Relaxed structures from a DFT study of Ni on Hf's site in HfSiO4 (I41/amd)

They can include metastable forms and reference structures, such as a clean host or a free molecule. Learned potentials proposed many of the starting structures, and made any amorphous part.

A periodic cell (Hf29NiO120Si30, net moment 2 μB), relaxed in HSE06:
180
Lattice="9.8859 3.2953 8.9375 3.2953 -9.8859 -8.9375 -3.2953 9.8859 -8.9375" pbc="T T T"
O -0.011 1.215 -15.995
O 1.206 -3.337 -14.471
O 1.206 0.027 -13.839
Hf 3.299 0.014 -13.494
Si 0.001 3.277 -13.405
O 3.196 -2.058 -13.115
O 3.282 2.068 -13.008
O 0.006 2.072 -12.313
O 0.013 4.496 -12.331
Si 3.123 -3.228 -12.008
Si 3.291 3.26 -11.917
O 4.548 0.02 -11.628
O 2.107 -0.13 -11.545
O -2.075 6.585 -11.494
O 1.894 -3.377 -11.071
O 4.368 -2.725 -10.922
O 2.098 3.224 -10.81
O 4.49 3.223 -10.819
Si 3.379 -0.235 -10.574
Si 3.287 -6.554 -10.409
Hf -0.006 3.276 -10.428
Hf 6.595 3.29 -10.428
O 3.696 -1.84 -9.993
O 6.59 -1.197 -10.018
O 0.042 1.2 -10.001
O 6.559 1.213 -10.011
O 0.009 5.362 -10.013
O 3.279 -7.805 -9.37
O 3.299 5.351 -9.355
O 3.314 -5.376 -9.322
O 3.308 0.708 -9.295
Hf 3.289 -9.871 -8.941
Si 0.031 -0.018 -8.929
Si 6.57 0.005 -8.929
Hf 3.294 3.325 -8.943
Si 0.001 6.58 -8.945
Ni 3.266 -3.481 -8.579
O 1.221 -3.316 -8.559
O 5.392 -3.345 -8.592
O 1.227 3.277 -8.513
O 5.359 3.277 -8.519
O 7.788 3.283 -8.525
O 5.385 -6.592 -7.854
O 7.796 0.009 -7.871
O -1.211 6.579 -7.866
O 1.217 6.576 -7.872
O 1.234 -0.057 -7.831
O 5.371 -0.042 -7.829
Hf 3.292 -6.569 -7.462
Si 6.551 -3.307 -7.469
Si 0.008 3.286 -7.438
Si 6.58 3.287 -7.445
Hf 3.301 6.606 -7.438
Hf 3.301 0.009 -7.3
O 3.299 2.1 -7.064
O 3.304 -2.034 -7.007
O 9.891 2.085 -7.035
O 3.283 4.512 -7.044
O 3.293 -4.561 -6.883
O 6.567 -4.508 -6.367
O 6.57 -2.094 -6.382
O 0.009 2.073 -6.367
O 6.573 2.073 -6.371
O 0.004 4.502 -6.362
O 6.577 4.5 -6.372
O 0.006 8.68 -6.43
Hf 6.579 -6.58 -5.964
Hf 6.603 -0.015 -5.957
Si 3.291 3.307 -5.961
Si 9.876 3.309 -5.971
Hf -0.001 6.593 -5.996
Hf 6.596 6.589 -5.953
Si 3.302 -3.263 -5.937
O 8.668 0.001 -5.58
O 2.083 6.636 -5.56
O 4.512 -6.629 -5.535
O 2.08 0.044 -5.49
O 4.51 0.042 -5.488
O 4.5 6.565 -5.526
O 8.661 6.552 -5.524
O 8.667 -3.322 -4.895
O 2.091 -3.246 -4.854
O 4.512 -3.249 -4.854
O 2.081 3.287 -4.887
O 4.496 3.316 -4.88
O 8.664 3.311 -4.894
O 2.097 9.887 -4.935
Hf 6.591 -3.302 -4.47
Si 9.857 -0.014 -4.472
Hf 6.591 3.293 -4.469
Si 3.277 6.612 -4.462
Si 3.294 0.022 -4.415
Hf 0.001 3.296 -4.449
O 6.604 -1.217 -4.058
O 6.604 1.212 -4.052
O 6.582 -5.394 -4.031
O -0.018 1.219 -4.048
O 0.135 5.407 -4.031
O 6.575 5.376 -4.045
O 6.588 7.805 -4.045
O 9.873 -5.38 -3.389
O 3.294 -1.2 -3.364
O 9.773 -1.243 -3.427
O 3.293 1.236 -3.357
O 9.813 1.221 -3.43
O 3.327 7.826 -3.396
O 3.182 5.426 -3.349
Hf 3.299 -3.297 -2.973
Hf 9.881 -3.287 -2.978
Si 6.596 -0.003 -2.979
Hf 3.284 3.313 -2.964
Hf 9.887 3.271 -2.986
Si 6.588 6.591 -2.974
Hf 3.332 9.9 -3.01
O 5.376 -3.307 -2.554
O 7.798 -3.321 -2.568
O 11.968 -3.267 -2.569
O 1.206 3.301 -2.561
O 5.376 3.31 -2.568
O 7.806 3.304 -2.568
O 5.389 9.897 -2.565
O 1.209 0.001 -1.907
O 5.375 -0.006 -1.915
O 7.792 -0.004 -1.886
O 5.375 6.593 -1.889
O 7.8 6.586 -1.898
Si 6.593 -3.307 -1.491
Hf 3.297 0.008 -1.481
Hf 9.891 -0.02 -1.467
Si 6.592 3.303 -1.495
Si 6.598 9.89 -1.485
Hf 3.333 6.617 -1.443
O 9.876 -4.528 -1.065
O 3.295 -2.088 -1.071
O 9.854 -2.11 -1.082
O 3.296 2.098 -1.071
O 9.902 2.079 -1.082
O 3.299 4.518 -1.084
O 6.593 -2.103 -0.41
O 6.591 2.09 -0.422
O 6.597 4.514 -0.416
O 6.589 8.673 -0.413
O 6.595 11.101 -0.41
Si 9.879 -3.308 0.005
Hf 6.613 0.002 -0.015
Si 3.295 3.311 0.003
Hf 6.601 6.593 0.015
O 2.084 0.017 0.392
O 4.52 0.014 0.391
O 8.674 -0.003 0.437
O 4.515 6.596 0.424
O 8.687 6.586 0.415
O 8.666 -3.307 1.085
O 11.087 -3.305 1.085
O 4.514 3.318 1.072
O 8.691 3.294 1.074
Si 3.303 0.015 1.453
Si 9.928 -0.01 1.475
Hf 6.595 3.298 1.479
Hf 6.584 9.889 1.487
O 6.617 -1.209 1.888
O 6.608 1.222 1.883
O 6.608 5.379 1.901
O 6.592 7.8 1.9
O 3.304 1.222 2.535
O 9.907 -1.216 2.575
O 9.908 1.202 2.569
Si 6.616 0.01 2.954
Hf 9.873 3.281 2.984
Si 6.593 6.59 2.981
O 5.373 3.297 3.389
O 7.799 3.301 3.388
O 7.819 0.014 4.043
O 7.806 6.602 4.057
Hf 9.904 0.001 4.462
Si 6.584 3.303 4.463
O 9.88 2.088 4.881
O 6.597 2.088 5.536
Si 9.881 3.299 5.96
O 8.667 3.285 7.035

A periodic cell (Hf29NiO120Si30, charge -1, net moment 3 μB), relaxed in HSE06:
180
Lattice="9.8859 3.2953 8.9375 3.2953 -9.8859 -8.9375 -3.2953 9.8859 -8.9375" pbc="T T T"
O 0.005 1.235 -15.976
Si 0.005 0.024 -14.9
O 1.211 -3.294 -14.486
O 1.219 0.01 -13.821
Hf 3.299 -0.006 -13.396
Si -0.002 3.299 -13.408
O 3.296 -2.096 -13.005
O 3.293 2.074 -12.989
O 0 2.08 -12.337
O -0.005 4.496 -12.313
Si 3.295 -3.312 -11.935
Hf 0.009 -0.003 -11.915
Si 3.295 3.287 -11.914
O 2.09 -0.044 -11.499
O 4.506 -0.043 -11.5
O -2.084 6.595 -11.495
O 2.086 -3.327 -10.868
O 4.504 -3.328 -10.868
O 2.08 3.288 -10.841
O 4.509 3.286 -10.84
Si 3.292 -6.57 -10.432
Si 3.298 -0.082 -10.401
Hf -0.009 3.294 -10.43
Hf 6.591 3.293 -10.426
O 6.599 -1.205 -10.015
O -0.001 1.213 -10.017
O 6.591 1.215 -10.013
O -0.004 5.376 -10.011
O 3.294 -7.791 -9.362
O 3.296 1.181 -9.374
O 3.294 -5.376 -9.346
O 3.297 -1.271 -9.306
O 3.295 5.364 -9.348
Ni 3.295 -3.404 -9.122
Hf 3.301 -9.864 -8.932
Si -0.001 0.002 -8.936
Si 6.591 0.003 -8.934
Hf 3.292 3.258 -8.937
Si -0.001 6.593 -8.943
O 1.269 -3.294 -8.572
O 5.321 -3.293 -8.572
O 1.201 3.288 -8.529
O 5.381 3.292 -8.523
O 7.805 3.299 -8.522
O 5.383 -6.594 -7.858
O 1.201 0.016 -7.853
O 5.39 0.016 -7.851
O 7.808 0.003 -7.861
O -1.214 6.596 -7.866
O 1.212 6.592 -7.867
Hf 3.295 -6.521 -7.466
Si 6.504 -3.293 -7.465
Hf 3.296 -0.052 -7.456
Si -0.014 3.291 -7.455
Si 6.593 3.297 -7.445
Hf 3.297 6.578 -7.449
O 3.294 -4.463 -7.058
O 3.295 2.082 -7.054
O 9.891 2.098 -7.032
O 3.294 4.503 -7.032
O 3.295 -1.933 -6.806
O 6.555 -4.506 -6.38
O 6.541 -2.085 -6.374
O -0.019 2.085 -6.373
O 6.603 2.089 -6.365
O -0.005 4.507 -6.385
O 6.589 4.511 -6.37
O 0.006 8.674 -6.374
Hf 6.585 -6.587 -5.96
Si 3.294 -3.271 -5.968
Hf 0.015 -0.002 -5.959
Hf 6.578 0 -5.955
Si 3.295 3.28 -5.965
Hf 0 6.589 -5.969
Hf 6.594 6.597 -5.959
O 4.508 -6.573 -5.542
O 8.674 0.003 -5.544
O 2.065 0.08 -5.512
O 4.53 0.08 -5.511
O 2.083 6.589 -5.549
O 4.507 6.591 -5.543
O 8.67 6.608 -5.542
O 2.087 -3.342 -4.861
O 4.501 -3.343 -4.861
O 8.66 -3.295 -4.887
O 2.081 3.283 -4.888
O 4.507 3.287 -4.884
O 8.679 3.306 -4.883
O 2.089 9.885 -4.885
Hf 6.57 -3.3 -4.474
Si 3.297 0.021 -4.469
Si 9.886 0 -4.467
Hf -0.004 3.287 -4.476
Hf 6.594 3.294 -4.467
Si 3.293 6.588 -4.467
O 6.598 -5.386 -4.053
O 6.598 -1.215 -4.051
O -0.001 5.369 -4.079
O 6.583 5.379 -4.051
O 6.573 7.803 -4.051
O -0.019 1.214 -4.048
O 6.619 1.215 -4.041
O 9.886 -5.38 -3.394
O 3.299 -1.208 -3.405
O 9.889 -1.215 -3.397
O 3.299 1.215 -3.366
O 9.897 1.212 -3.392
O 3.289 5.373 -3.397
O 3.285 7.801 -3.392
Hf 3.294 -3.3 -2.992
Hf 9.881 -3.293 -2.982
Si 0 0 -2.977
Si 6.608 -0.004 -2.972
Hf 3.293 3.295 -2.978
Si 6.574 6.59 -2.974
Hf 3.294 9.88 -2.976
O 5.377 -3.3 -2.558
O 7.802 -3.306 -2.565
O 11.966 -3.288 -2.576
O 1.209 3.3 -2.576
O 5.381 3.291 -2.566
O 7.806 3.301 -2.564
O 5.377 9.892 -2.563
O 1.214 0.003 -1.902
O 5.392 -0.005 -1.898
O 7.817 -0.009 -1.889
O 5.364 6.589 -1.892
O 7.789 6.591 -1.901
Si 6.593 -3.309 -1.486
Hf 3.305 0 -1.492
Hf 9.917 0.001 -1.465
Si 6.593 3.294 -1.489
Hf 3.263 6.591 -1.465
Si 6.587 9.894 -1.486
O 9.886 -4.513 -1.076
O 3.298 -2.081 -1.08
O 9.878 -2.092 -1.081
O 3.298 2.08 -1.068
O 9.879 2.089 -1.078
O 3.301 4.5 -1.08
O 6.599 -2.093 -0.411
O 6.597 2.08 -0.413
O 6.583 4.507 -0.413
O 6.584 8.679 -0.411
O 6.59 11.107 -0.409
Si 9.885 -3.299 -0.001
Hf 6.618 -0.007 0.005
Si 3.297 3.295 0.002
Hf 6.561 6.594 0.003
O 2.094 0.002 0.414
O 4.523 -0.002 0.416
O 8.719 0.001 0.424
O 4.46 6.595 0.423
O 8.656 6.588 0.41
O 8.673 -3.299 1.077
O 11.094 -3.301 1.077
O 4.511 3.297 1.078
O 8.667 3.296 1.072
Si 3.308 0.003 1.489
Si 9.971 0.001 1.472
Hf 6.592 3.294 1.491
Hf 6.586 9.897 1.492
O 6.602 -1.216 1.902
O 6.602 1.208 1.902
O 6.575 5.38 1.9
O 6.577 7.806 1.9
O 9.922 -1.211 2.558
O 3.304 1.214 2.567
O 9.933 1.209 2.562
Si 6.601 -0.004 2.979
Si 6.576 6.593 2.976
O 5.378 3.294 3.393
O 7.804 3.292 3.391
O 7.793 6.591 4.047
O 7.813 -0.004 4.053
Hf 9.903 -0.002 4.464
Si 6.592 3.293 4.468
O 9.889 2.082 4.884
O 6.589 2.08 5.544
O 8.674 3.293 7.037

A periodic cell (Hf29NiO120Si30, charge -2, net moment 2 μB), relaxed in HSE06:
180
Lattice="9.8859 3.2953 8.9375 3.2953 -9.8859 -8.9375 -3.2953 9.8859 -8.9375" pbc="T T T"
O 0.001 1.228 -15.99
Si 0 0.027 -14.905
O 1.206 -3.291 -14.488
O 1.214 0.016 -13.828
Hf 3.297 -0.004 -13.408
Si -0.002 3.28 -13.406
O 3.296 -2.083 -13.045
O 3.31 2.077 -12.985
O -0.001 2.077 -12.313
O -0.004 4.495 -12.327
Si 3.296 -3.296 -11.961
Hf 0.006 -0.007 -11.917
Si 3.297 3.291 -11.914
O 2.088 -0.023 -11.513
O 4.506 -0.025 -11.512
O -2.084 6.595 -11.486
O 2.037 -3.295 -10.969
O 4.554 -3.296 -10.969
O 2.081 3.295 -10.843
O 4.511 3.299 -10.841
Si 3.293 -6.549 -10.417
Si 3.297 -0.042 -10.417
Hf -0.008 3.291 -10.433
Hf 6.591 3.295 -10.427
O 6.605 -1.2 -10.023
O 0.001 1.213 -10.007
O 6.585 1.218 -10.012
O -0.004 5.374 -10.013
O 3.294 -7.804 -9.386
O 3.297 1.213 -9.386
O 3.294 -5.369 -9.327
Ni 3.29 -3.296 -9.262
O 3.294 -1.222 -9.327
O 3.299 5.365 -9.345
Hf 3.298 -9.853 -8.933
Si 6.589 0.002 -8.938
Hf 3.292 3.261 -8.933
Si 0 6.59 -8.944
O 1.204 -3.297 -8.566
O 5.387 -3.295 -8.566
O 1.205 3.287 -8.529
O 5.38 3.292 -8.523
O 7.802 3.298 -8.523
O 5.39 -6.598 -7.852
O 1.2 0.007 -7.852
O 5.389 0.009 -7.853
O 7.806 0.002 -7.866
O -1.214 6.594 -7.869
O 1.214 6.586 -7.869
Hf 3.295 -6.503 -7.464
Si 6.547 -3.295 -7.464
Hf 3.296 -0.088 -7.464
Si -0.009 3.287 -7.456
Si 6.591 3.295 -7.446
Hf 3.3 6.578 -7.445
O 3.294 2.066 -7.052
O 9.887 2.095 -7.03
O 3.294 4.494 -7.03
O 3.295 -4.606 -6.842
O 3.296 -1.985 -6.842
O 6.571 -4.505 -6.367
O 6.572 -2.086 -6.366
O -0.015 2.081 -6.374
O 6.603 2.084 -6.369
O -0.003 4.505 -6.392
O 6.579 4.506 -6.369
O 0.003 8.675 -6.392
Hf 6.578 -6.585 -5.957
Si 3.295 -3.296 -5.951
Hf 0.013 -0.006 -5.957
Hf 6.581 -0.006 -5.957
Si 3.295 3.267 -5.968
Hf 0 6.59 -5.973
Hf 6.6 6.596 -5.957
O 8.671 0.001 -5.555
O 2.089 6.586 -5.551
O 4.51 6.588 -5.555
O 4.524 -6.645 -5.514
O 2.067 0.053 -5.514
O 4.528 0.053 -5.513
O 8.653 6.536 -5.514
O 8.669 -3.302 -4.887
O 2.081 3.279 -4.891
O 4.508 3.273 -4.888
O 8.673 3.317 -4.888
O 2.086 9.886 -4.888
O 2.084 -3.296 -4.836
O 4.507 -3.296 -4.836
Hf 6.573 -3.297 -4.472
Si 3.297 0.014 -4.469
Si 9.879 0.002 -4.469
Hf -0.002 3.298 -4.471
Hf 6.59 3.295 -4.468
Si 3.302 6.588 -4.469
O 6.592 -5.382 -4.051
O 0 5.377 -4.108
O 6.605 -1.213 -4.048
O -0.015 1.218 -4.048
O 6.618 1.215 -4.045
O 6.563 5.374 -4.045
O 6.576 7.803 -4.048
O 9.889 -5.378 -3.394
O 3.299 -1.2 -3.389
O 9.863 -1.221 -3.411
O 3.296 1.218 -3.375
O 9.863 1.225 -3.412
O 3.318 5.365 -3.412
O 3.318 7.811 -3.411
Hf 3.295 -3.296 -2.991
Hf 9.887 -3.286 -2.982
Si -0.001 0.004 -2.976
Si 6.614 0 -2.971
Hf 3.289 3.302 -2.979
Si 6.567 6.59 -2.971
Hf 3.294 9.876 -2.982
O 7.804 -3.309 -2.564
O 11.97 -3.272 -2.574
O 1.208 3.317 -2.575
O 5.379 3.285 -2.566
O 7.802 3.305 -2.566
O 5.377 9.899 -2.564
O 5.379 -3.301 -2.549
O 1.214 0 -1.905
O 5.391 0 -1.906
O 7.817 -0.004 -1.887
O 5.364 6.594 -1.887
O 7.791 6.59 -1.906
Si 6.596 -3.308 -1.483
Hf 3.303 0.003 -1.496
Hf 9.939 -0.001 -1.458
Si 6.591 3.295 -1.49
Hf 3.241 6.591 -1.457
Si 6.585 9.898 -1.483
O 9.891 -4.514 -1.074
O 3.299 -2.08 -1.075
O 9.872 -2.096 -1.085
O 3.294 2.081 -1.07
O 9.872 2.093 -1.084
O 3.309 4.497 -1.084
O 6.596 -2.093 -0.41
O 6.593 2.083 -0.414
O 6.588 4.507 -0.414
O 6.585 8.682 -0.41
O 6.586 11.111 -0.407
Si 9.887 -3.298 0
Hf 6.613 -0.005 -0.001
Si 3.296 3.297 0.002
Si 9.885 3.293 0.002
Hf 6.568 6.595 -0.001
O 2.09 0.007 0.408
O 4.517 0.005 0.407
O 8.664 -0.001 0.445
O 4.518 6.591 0.445
O 8.664 6.585 0.407
O 8.67 -3.298 1.071
O 11.087 -3.306 1.085
O 4.514 3.299 1.074
O 8.667 3.291 1.074
Si 3.305 0.008 1.481
Si 9.93 -0.001 1.474
Hf 6.591 3.295 1.491
Hf 6.586 9.898 1.492
O 6.587 -1.218 1.905
O 6.587 1.213 1.904
O 6.595 5.377 1.904
O 6.594 7.808 1.905
O 9.905 -1.21 2.571
O 3.31 1.214 2.563
O 9.906 1.208 2.571
Si 6.596 -0.002 2.977
Si 6.585 6.592 2.977
O 5.378 3.298 3.393
O 7.803 3.291 3.393
O 7.8 6.59 4.05
O 7.808 0.006 4.05
Hf 9.903 0.001 4.466
Si 6.591 3.295 4.468
O 9.884 2.086 4.886
O 6.587 2.082 5.543
O 8.67 3.291 7.034

A periodic cell (Hf29NiO120Si30, net moment 2 μB), relaxed in DD-r2SCAN (26.9% exact exchange):
180
Lattice="9.8282 3.2761 8.9057 3.2761 -9.8282 -8.9057 -3.2761 9.8282 -8.9057" pbc="T T T"
O -0.011 1.21 -15.933
O 1.202 -3.319 -14.412
O 1.2 0.027 -13.791
Hf 3.28 0.016 -13.444
Si -0.001 3.258 -13.358
O 3.18 -2.043 -13.058
O 3.261 2.055 -12.96
O 0.002 2.059 -12.272
O 0.011 4.472 -12.291
Si 3.111 -3.204 -11.956
Si 3.27 3.24 -11.875
O 4.522 0.029 -11.579
O 2.091 -0.12 -11.493
O -2.062 6.546 -11.448
O 1.89 -3.354 -11.023
O 4.341 -2.691 -10.869
O 2.081 3.201 -10.778
O 4.465 3.199 -10.787
Si 3.359 -0.208 -10.53
Si 3.267 -6.514 -10.372
Hf -0.008 3.257 -10.39
Hf 6.555 3.27 -10.391
O 6.551 -1.191 -9.979
O 0.038 1.195 -9.961
O 6.522 1.208 -9.971
O 0.007 5.329 -9.973
O 3.672 -1.804 -9.946
O 3.257 -7.759 -9.339
O 3.296 -5.337 -9.297
O 3.291 0.75 -9.266
O 3.279 5.308 -9.327
Si 0.03 -0.019 -8.897
Si 6.532 0.004 -8.898
Hf 3.273 3.281 -8.913
Si -0.001 6.541 -8.912
Ni 3.249 -3.455 -8.558
O 5.352 -3.323 -8.556
O 1.216 -3.295 -8.524
O 1.219 3.255 -8.479
O 5.326 3.254 -8.485
O 7.744 3.263 -8.49
O 5.351 -6.555 -7.829
O 1.232 -0.059 -7.813
O 5.335 -0.043 -7.81
O 7.75 0.009 -7.845
O -1.207 6.54 -7.84
O 1.21 6.535 -7.847
Hf 3.272 -6.529 -7.435
Si 6.508 -3.287 -7.442
Si 0.006 3.267 -7.41
Si 6.54 3.266 -7.418
Hf 3.28 6.56 -7.414
Hf 3.282 0.009 -7.276
O 3.284 -2.022 -6.98
O 3.279 2.083 -7.027
O 9.833 2.071 -7.004
O 3.263 4.483 -7.017
O 3.273 -4.535 -6.858
O 6.528 -2.08 -6.363
O 6.532 2.058 -6.352
O 6.537 4.474 -6.352
O 0.003 8.626 -6.409
O 6.526 -4.483 -6.348
O 0.009 2.058 -6.348
O 0.003 4.477 -6.34
Hf -0.001 6.555 -5.972
Hf 6.54 -6.542 -5.944
Si 3.282 -3.245 -5.917
Hf 6.563 -0.016 -5.934
Si 3.27 3.288 -5.937
Si 9.818 3.29 -5.948
Hf 6.555 6.549 -5.931
O 8.616 0.001 -5.554
O 4.486 -6.591 -5.511
O 2.066 0.042 -5.468
O 4.485 0.039 -5.466
O 4.474 6.522 -5.5
O 8.607 6.513 -5.501
O 2.067 6.595 -5.537
O 8.614 -3.302 -4.881
O 2.065 3.268 -4.871
O 4.471 3.298 -4.864
O 8.611 3.291 -4.879
O 2.082 9.827 -4.92
O 2.077 -3.228 -4.841
O 4.486 -3.23 -4.841
Hf 6.551 -3.284 -4.453
Si 9.8 -0.014 -4.454
Hf 6.551 3.274 -4.452
Si 3.274 0.02 -4.4
Hf 0 3.278 -4.431
Si 3.255 6.571 -4.446
O 6.542 -5.361 -4.013
O 6.566 -1.212 -4.039
O -0.019 1.213 -4.03
O 6.564 1.205 -4.032
O 6.535 5.342 -4.025
O 0.14 5.377 -4.004
O 6.547 7.76 -4.026
O 9.814 -5.347 -3.38
O 3.273 -1.195 -3.356
O 9.719 -1.236 -3.416
O 9.759 1.215 -3.419
O 3.301 7.781 -3.387
O 3.273 1.229 -3.349
O 3.155 5.392 -3.338
Hf 3.279 -3.278 -2.963
Hf 9.822 -3.269 -2.966
Si 6.557 -0.005 -2.967
Hf 3.263 3.292 -2.953
Hf 9.827 3.253 -2.974
Si 6.546 6.552 -2.963
Hf 3.312 9.842 -2.999
O 7.753 -3.305 -2.555
O 11.895 -3.247 -2.556
O 5.341 3.289 -2.553
O 7.761 3.284 -2.554
O 5.355 9.84 -2.551
O 5.342 -3.29 -2.541
O 1.2 3.277 -2.547
O 1.203 0.002 -1.904
O 5.342 -0.008 -1.911
O 7.748 -0.006 -1.882
O 7.753 6.548 -1.893
O 5.337 6.553 -1.887
Si 6.553 -3.297 -1.483
Hf 3.277 0.007 -1.476
Hf 9.833 -0.021 -1.459
Si 6.553 3.281 -1.488
Si 6.558 9.832 -1.479
Hf 3.305 6.578 -1.438
O 9.818 -4.504 -1.056
O 3.274 -2.074 -1.062
O 9.795 -2.096 -1.073
O 3.277 2.083 -1.062
O 9.84 2.065 -1.075
O 3.277 4.492 -1.075
O 6.554 -2.095 -0.412
O 6.552 2.073 -0.423
O 6.557 4.488 -0.417
O 6.548 8.621 -0.414
O 6.556 11.038 -0.412
Hf 13.097 -6.536 -0.003
Si 9.821 -3.289 0.006
Hf 6.574 -0.003 -0.013
Si 3.275 3.29 0.003
Hf 6.558 6.554 0.015
O 2.069 0.016 0.396
O 4.495 0.011 0.395
O 8.622 -0.005 0.44
O 8.632 6.549 0.42
O 4.484 6.558 0.426
O 8.613 -3.29 1.078
O 11.023 -3.285 1.077
O 4.488 3.298 1.064
O 8.639 3.275 1.068
Si 3.283 0.014 1.449
Si 9.871 -0.01 1.47
Hf 6.556 3.277 1.474
Hf 6.545 9.831 1.483
O 6.577 -1.207 1.885
O 6.568 1.214 1.881
O 6.568 5.346 1.899
O 6.551 7.756 1.898
O 3.285 1.215 2.522
O 9.849 -1.211 2.562
O 9.849 1.196 2.557
Si 6.576 0.006 2.944
Hf 9.815 3.261 2.975
Si 6.553 6.552 2.97
O 5.339 3.277 3.381
O 7.754 3.281 3.38
O 7.774 0.011 4.025
O 7.761 6.564 4.039
Hf 9.845 0 4.447
Si 6.545 3.284 4.447
O 9.822 2.074 4.868
O 6.559 2.074 5.512
Si 9.822 3.28 5.94
O 8.614 3.266 7.007

A periodic cell (Hf29NiO120Si30, charge -1, net moment 3 μB), relaxed in DD-r2SCAN (26.9% exact exchange):
180
Lattice="9.8282 3.2761 8.9057 3.2761 -9.8282 -8.9057 -3.2761 9.8282 -8.9057" pbc="T T T"
O 0.004 1.231 -15.917
Si 0.004 0.026 -14.847
O 1.205 -3.274 -14.432
O 1.213 0.012 -13.777
Hf 3.28 -0.003 -13.35
Si -0.003 3.277 -13.359
O 3.276 -2.079 -12.96
O 3.276 2.061 -12.938
O -0.001 2.066 -12.292
O -0.006 4.471 -12.274
Si 3.275 -3.289 -11.899
Hf 0.008 -0.002 -11.872
Si 3.275 3.268 -11.871
O 2.075 -0.045 -11.455
O 4.481 -0.043 -11.455
O -2.071 6.557 -11.449
O 2.076 -3.301 -10.833
O 4.473 -3.301 -10.833
O 2.066 3.268 -10.806
O 4.483 3.267 -10.805
Si 3.272 -6.52 -10.392
Si 3.278 -0.083 -10.365
Hf -0.011 3.275 -10.393
Hf 6.552 3.275 -10.388
O 6.558 -1.199 -9.976
O -0.002 1.208 -9.976
O 6.551 1.21 -9.974
O -0.005 5.343 -9.971
O 3.274 -7.74 -9.334
O 3.274 -5.326 -9.319
O 3.277 -1.272 -9.282
O 3.276 1.171 -9.343
O 3.276 5.33 -9.319
Ni 3.275 -3.36 -9.115
Hf 3.282 -9.8 -8.901
Si -0.001 0.002 -8.904
Si 6.551 0.004 -8.903
Hf 3.271 3.237 -8.905
Si -0.002 6.555 -8.912
O 1.279 -3.271 -8.539
O 5.27 -3.27 -8.538
O 1.194 3.268 -8.495
O 5.346 3.273 -8.489
O 7.76 3.281 -8.488
O 5.35 -6.556 -7.834
O 1.196 0.015 -7.83
O 5.354 0.016 -7.829
O 7.762 0.004 -7.837
O -1.209 6.558 -7.843
O 1.206 6.553 -7.843
Hf 3.275 -6.477 -7.437
Si 6.453 -3.273 -7.441
Hf 3.276 -0.056 -7.428
Si -0.016 3.272 -7.429
Si 6.553 3.279 -7.419
Hf 3.278 6.539 -7.423
O 3.275 -4.462 -6.998
O 3.274 2.065 -7.025
O 9.833 2.086 -7.003
O 3.273 4.476 -7.003
O 3.275 -1.937 -6.793
O 6.508 -4.48 -6.363
O 6.497 -2.07 -6.357
O -0.02 2.07 -6.354
O -0.007 4.483 -6.367
O 6.548 4.486 -6.351
O 0.006 8.623 -6.357
O 6.563 2.075 -6.347
Hf -0.001 6.551 -5.951
Hf 6.544 -6.547 -5.939
Si 3.274 -3.26 -5.944
Hf 0.013 -0.002 -5.938
Hf 6.54 0 -5.935
Si 3.275 3.259 -5.944
Hf 6.557 6.559 -5.938
O 4.485 -6.545 -5.513
O 8.621 0.003 -5.521
O 2.052 0.074 -5.49
O 4.502 0.074 -5.49
O 2.069 6.551 -5.526
O 4.482 6.553 -5.52
O 8.615 6.559 -5.514
O 8.606 -3.275 -4.874
O 2.066 3.263 -4.876
O 4.481 3.267 -4.871
O 8.626 3.288 -4.869
O 2.076 9.828 -4.873
O 2.073 -3.315 -4.842
O 4.476 -3.316 -4.842
Hf 6.53 -3.28 -4.458
Si 3.277 0.02 -4.453
Si 9.828 0.001 -4.452
Hf -0.006 3.268 -4.46
Hf 6.554 3.275 -4.452
Si 3.273 6.55 -4.452
O -0.002 5.338 -4.064
O 6.558 -5.352 -4.035
O 6.561 -1.209 -4.033
O -0.019 1.21 -4.03
O 6.579 1.21 -4.023
O 6.541 5.346 -4.031
O 6.533 7.76 -4.033
O 9.827 -5.346 -3.387
O 3.279 -1.201 -3.394
O 9.833 -1.208 -3.389
O 3.28 1.211 -3.36
O 9.839 1.207 -3.385
O 3.267 5.342 -3.388
O 3.264 7.757 -3.385
Hf 3.274 -3.279 -2.981
Hf 9.823 -3.273 -2.971
Si 0 0.001 -2.966
Si 6.57 -0.003 -2.962
Hf 3.272 3.277 -2.968
Si 6.533 6.553 -2.963
Hf 3.275 9.824 -2.966
O 7.758 -3.286 -2.551
O 11.894 -3.263 -2.563
O 1.202 3.288 -2.562
O 5.346 3.273 -2.552
O 7.761 3.282 -2.551
O 5.344 -3.281 -2.543
O 5.343 9.836 -2.55
O 1.209 0.005 -1.899
O 5.361 -0.004 -1.895
O 7.774 -0.008 -1.887
O 5.328 6.553 -1.889
O 7.742 6.554 -1.897
Si 6.555 -3.29 -1.48
Hf 3.286 0.002 -1.487
Hf 9.859 0.001 -1.461
Si 6.553 3.276 -1.484
Hf 3.242 6.554 -1.461
Si 6.547 9.839 -1.48
O 9.828 -4.486 -1.069
O 3.278 -2.066 -1.071
O 9.823 -2.077 -1.073
O 3.278 2.068 -1.061
O 9.822 2.075 -1.071
O 3.278 4.478 -1.072
O 6.562 -2.079 -0.413
O 6.559 2.067 -0.416
O 6.543 4.484 -0.416
O 6.542 8.628 -0.413
O 6.55 11.047 -0.411
Si 9.828 -3.278 -0.001
Hf 6.583 -0.006 0.005
Si 3.276 3.277 0.002
Hf 6.518 6.557 0.004
O 2.081 0.005 0.415
O 4.501 0 0.417
O 8.676 0.001 0.425
O 8.601 6.55 0.413
O 4.425 6.556 0.424
O 8.62 -3.279 1.068
O 11.03 -3.283 1.069
O 4.485 3.278 1.069
O 8.615 3.276 1.065
Si 3.29 0.005 1.482
Si 9.925 0.002 1.464
Hf 6.553 3.276 1.485
Hf 6.547 9.842 1.486
O 6.565 -1.211 1.898
O 6.566 1.203 1.898
O 6.533 5.349 1.896
O 6.535 7.763 1.896
O 9.872 -1.205 2.542
O 9.88 1.205 2.547
O 3.287 1.209 2.553
Si 6.564 -0.004 2.968
Si 6.535 6.556 2.965
O 5.344 3.275 3.384
O 7.759 3.274 3.383
O 7.77 -0.004 4.034
O 7.747 6.554 4.028
Hf 9.846 0 4.448
Si 6.552 3.275 4.451
O 9.829 2.07 4.87
O 6.55 2.067 5.519
O 8.621 3.276 7.008
